formula, symmetry, system, method, remark, result
Rb2LuGaCl6, R-3, -, DFT (r2SCAN), -, atomic volume 31.3 Å³ per atom
GaIn3As3Sb, Cm, -, DFT (r2SCAN), -, atomic volume 28.5 Å³ per atom
Ag3AlGa2O6, C2/m, on the lattice of Na3AlGa2O6, hybrid DFT (HSE06), -, theoretical band-gap energy 1.80 eV
CrB-type ZrAl, Cmcm, -, DFT-PBEsol, without LO-TO splitting, ω_max(Γ) 391 1/cm
Cs2Pd2PtSe4, Fmmm, -, DFT (r2SCAN), -, theoretical band-gap energy 1.25 eV
Li3Sc3Ag3Al2Ga, Imm2, -, WC, doubtful: it includes the strain energy of another functional's geometry, energy relative to the composition-weighted average of LiScAgAl and LiScAgGa in their F-43m forms 0.152 meV per atom
NbIrCo2, P4/mmm, +1.6% (110) biaxial strain, DFT-PBEsol, -, atomic volume 13.0 Å³ per atom
Zr3TiNb2N6, C2/m, -, SevenNet-0 (machine-learned potential), -, atomic volume 11.5 Å³ per atom
SrVAsO6, P312, -, DFT-PBEsol, doubtful, orientationally averaged effective hole mass (harmonic average) 5.459 mₑ
Cd3ZnO4, Cmmm, -, MACE-MPA-0 (machine-learned potential), -, enthalpy of formation -1.19 eV per atom
Mg3Zn4S5Se2, R3m, "+1.2% shear, axes [0001] and [11-20]", DFT-PBEsol, -, frequency of the lowest Γ-point optical mode (negative values denote imaginary frequencies) 27.15 1/cm
SnHfO3, R3m, -, MACE-MPA-0 (machine-learned potential), -, frequency of the lowest Γ-point optical mode (negative values denote imaginary frequencies) 111.5 1/cm
CsIrSe2, R3m, -, DFT-PBEsol, -, enthalpy of formation -0.62 eV per atom
NbGa, Cmcm, -1% (010) biaxial strain, DFT-PBEsol, "doubtful: the average over energy may be far from the value at the Fermi level itself, and can even change the other way", N(E) within ~0.2 eV of E_F 0.262 states/eV per atom
W3Ta, Ama2, -, HISS+SOC, doubtful, N(E) within ~0.2 eV of E_F 0.566 states/eV per atom
CaGaAlSe2S2, P21, +1.6% (010) biaxial strain, DFT-PBEsol, -, frequency of the lowest Γ-point optical mode (negative values denote imaginary frequencies) 18.11 1/cm
TaMn3S8, R-3m, -, hybrid DFT (HSE06), -, N(E) within ~0.4 eV of E_F 0.238 states/eV per atom; spin polarization ratio near the Fermi energy 96.97 %; max. atomic spin moment m_s 3.625 μB
Ba2AuP, Fm-3m, -, PET-OMat-S (machine-learned potential), -, frequency of the lowest Γ-point optical mode (negative values denote imaginary frequencies) 59.78 1/cm; directionally averaged lattice thermal conductivity κ_L at room temperature 0.992 W/m·K; directionally averaged lattice thermal conductivity at room temperature without isotope scattering 0.993 W/m·K
Sr4NiPtCu2P4, Imm2, +2% (001) biaxial strain, MACE-MPA-0 (machine-learned potential), -, atomic volume 21.7 Å³ per atom
KCsMg2As2, P4mm, -, PET-OMAD-S (machine-learned potential), -, elastic modulus C44 9.63 GPa; Poisson's ratio (Hill) 0.218; aggregate compressional wave velocity V_P 3.364 km s⁻¹; transverse sound velocity v_t of the polycrystalline aggregate 2.020 km s⁻¹; elastic-constant Debye temperature T_D 217.4 K
MgCd4S2Se3, R3m, -, DFT-PBEsol, -, elastic-constant Debye temperature T_D 204.8 K
Mg2In2I3BrCl2, Fmmm, -, DFT (r2SCAN), -, conduction-band effective mass 0.29 mₑ
Zn5STe4, I-4, -, DD-PBE0, -, "theoretical direct gap E_g,dir 2.125 eV"
HfSn2S6, R-3, at 2 GPa, rVV10, -, frequency of the lowest Γ-point optical mode (negative values denote imaginary frequencies) 17.61 1/cm